First-principles data

According to PBEsol on HSE06 geometries, N(Si) in Si (charge 0, spin 1/2, about C3v symmetry, nucleus: Si with 4 Si at 2.35 Å, 3.73 Å from the atom with the most spin, mean of 3 alike) has a N↑ − N↓ in the atom's Voronoi cell of 0.034 electrons.